VSnS₂Se₂ (space group #6), +1.5% biaxial strain in the (100) plane by DFT-LDA -> electronic DOS in a window of about ±0.2 eV centered on the Fermi energy 0.520 states/eV per atom, spin polarisation near the Fermi level 17.16 %, maximum local spin moment 0.510 μ_B, strain energy E_s 3.606 meV per atom, avg. in-plane stress (+ = tension) 1.805 GPa
YCo₂P₂ (space group #139) by DFT-LDA -> electronic DOS in a window of about ±0.2 eV centered on the Fermi energy 0.586 states/eV per atom, spin polarisation near the Fermi level 0.27 %, modulus of rigidity (Hill average) 115.3 GPa, Young's modulus (Voigt–Reuss–Hill average) 284.1 GPa, c11 333.0 GPa, c12 82.34 GPa
GdNiO₂ (space group #166) by PBEsol+SOC -> electronic DOS in a window of about ±0.2 eV centered on the Fermi energy 1.249 states/eV per atom, maximum local spin moment 6.699 μ_B, highest atom-resolved orbital moment m_L in absolute value 0.184 μ_B
Sn4SiC3 (space group R3m) by BEEF-vdW -> electronic DOS in a window of about ±0.2 eV centered on the Fermi energy 0.342 states/eV per atom
Ru8Ga (space group I4/mmm) by HSEsol -> electronic DOS in a window of about ±0.2 eV centered on the Fermi energy 0.517 states/eV per atom
CeNiMg (space group P-62m) by GGA-PBEsol -> electronic DOS in a window of about ±0.2 eV centered on the Fermi energy 1.829 states/eV per atom
In₂CO (space group #166), +1.6% biaxial strain in the (0001) plane by r²SCAN -> electronic DOS in a window of about ±0.2 eV centered on the Fermi energy 0.094 states/eV per atom, strain energy E_s 5.959 meV per atom, avg. in-plane stress (+ = tension) 4.128 GPa
CaEuFe4Si4 (space group Cmmm), -2% biaxial strain in the (010) plane by PBEsol+SOC -> electronic DOS in a window of about ±0.2 eV centered on the Fermi energy 1.311 states/eV per atom, maximum local spin moment 6.312 μ_B, highest atom-resolved orbital moment m_L in absolute value 0.514 μ_B
Sr2Cu2Al (space group R-3m), +2.4% biaxial strain in the (0001) plane, other dimensions held by HSEsol -> electronic DOS in a window of about ±0.2 eV centered on the Fermi energy 0.517 states/eV per atom
Ag₃Cu₄ (space group #139), -3% biaxial strain in the (001) plane by r²SCAN -> electronic DOS in a window of about ±0.2 eV centered on the Fermi energy 0.282 states/eV per atom, strain energy E_s 2.683 meV per atom, avg. in-plane stress (+ = tension) -0.708 GPa
SnTe₃ (space group #59) by rev-vdW-DF2 -> electronic DOS in a window of about ±0.2 eV centered on the Fermi energy 0.601 states/eV per atom
URhGa₅ (space group #123) by PBEsol+SOC -> electronic DOS in a window of about ±0.2 eV centered on the Fermi energy 0.792 states/eV per atom
Ba₂CuPd₃Zn₄ (space group #21), +2% uniaxial strain along [100] by r²SCAN -> electronic DOS in a window of about ±0.2 eV centered on the Fermi energy 0.406 states/eV per atom, strain energy E_s 0.899 meV per atom, axial stress under uniaxial loading (tensile positive) 0.726 GPa
ZnRhTe (space group #216), +2.4% biaxial strain in the (110) plane by r²SCAN (remark: doubtful: the differences between the cells may be largely numerical noise or rounding) -> electronic DOS in a window of about ±0.2 eV centered on the Fermi energy 0.439 states/eV per atom
CaRu₂BSi₂ (space group #123) by DFT-LDA -> electronic DOS in a window of about ±0.2 eV centered on the Fermi energy 0.337 states/eV per atom
TaRh (space group #129) by vdW-DF3-opt1 -> electronic DOS in a window of about ±0.2 eV centered on the Fermi energy 0.858 states/eV per atom
WRu2Ni3Al4 (space group P4mm), +2% uniaxial strain along [110] by GGA-PBEsol -> electronic DOS in a window of about ±0.2 eV centered on the Fermi energy 0.625 states/eV per atom, axial stress under uniaxial loading (tensile positive) 4.975 GPa
Cd₂LuPt (space group #63) by r²SCAN -> electronic DOS in a window of about ±0.2 eV centered on the Fermi energy 0.412 states/eV per atom
Co₄Pt₅Cd (space group #123) by r²SCAN -> electronic DOS in a window of about ±0.2 eV centered on the Fermi energy 0.721 states/eV per atom, spin polarisation near the Fermi level -60.70 %, maximum local spin moment 2.210 μ_B, orbital magnetic moment of the most magnetic element 0.109 μ_B
infinite-layer LaNiO₂, at 10 GPa by GGA-PBEsol -> electronic DOS in a window of about ±0.2 eV centered on the Fermi energy 0.310 states/eV per atom, average Fermi velocity 5.012 10⁵ m/s, spin polarisation near the Fermi level -6.14 %, maximum local spin moment 0.097 μ_B
PtAg₄In (space group #187) by r²SCAN -> electronic DOS in a window of about ±0.2 eV centered on the Fermi energy 0.320 states/eV per atom
Zr6GaAl (space group P-6m2) by v2-sregTM -> electronic DOS in a window of about ±0.2 eV centered on the Fermi energy 0.845 states/eV per atom
AuCu₂Al (space group #216) by TM -> electronic DOS in a window of about ±0.2 eV centered on the Fermi energy 0.265 states/eV per atom, average Fermi velocity 12.11 10⁵ m/s
Y₂Pt₅P₂ (space group #123), on the lattice of Y2Rh5P2 by TM -> electronic DOS in a window of about ±0.2 eV centered on the Fermi energy 0.329 states/eV per atom
CrVMoN₃ (space group #156), on the lattice of CrVZrN3 by WC (remark: doubtful) -> electronic DOS in a window of about ±0.2 eV centered on the Fermi energy 0.648 states/eV per atom, spin polarisation near the Fermi level -37.35 %, maximum local spin moment 2.010 μ_B
TiPd austenite by GGA-PBEsol -> electronic DOS in a window of about ±0.2 eV centered on the Fermi energy 1.544 states/eV per atom, average Fermi velocity 3.578 10⁵ m/s
Ag₄SbBi (space group #216) by WC -> electronic DOS in a window of about ±0.2 eV centered on the Fermi energy 0.336 states/eV per atom
Ca₈Cu (space group #225) by SG4 (remark: doubtful) -> electronic DOS in a window of about ±0.2 eV centered on the Fermi energy 1.232 states/eV per atom
epsilon-elemental iron, +3.6% shear strain between [11-20] and [1-100] by r²SCAN -> electronic DOS in a window of about ±0.2 eV centered on the Fermi energy 1.150 states/eV per atom, average Fermi velocity 3.728 10⁵ m/s, strain energy E_s 8.269 meV per atom, shear stress component 7.327 GPa
Pt₅Li (space group #123), on the lattice of Pt5Cu by HSE -> electronic DOS in a window of about ±0.2 eV centered on the Fermi energy 0.859 states/eV per atom, modulus of rigidity (Hill average) 52.67 GPa, Young's modulus (Voigt–Reuss–Hill average) 139.7 GPa, c11 280.6 GPa, c12 100.1 GPa, c13 109.4 GPa
Y₄Ir₃Au (space group #123) by r²SCAN (remark: doubtful) -> electronic DOS in a window of about ±0.2 eV centered on the Fermi energy 0.390 states/eV per atom
Ti₂AlC MAX phase by WC -> electronic DOS in a window of about ±0.2 eV centered on the Fermi energy 0.345 states/eV per atom